First-principles data

compound	system	functional	remark	thermodynamic transition level ε(-1/-2) relative to the valence band maximum of amorphous InGaZnO4 [eV]
O vacancy near the amorphous SiO2/amorphous InGaZnO4 interface	a-InGaZnO4 side of interface 2, d = 1.2 Å	HSE06	one site in one model; a metastable level; the glass itself may hold the carrier; an unsure charge correction; this method missed its lab check	2.59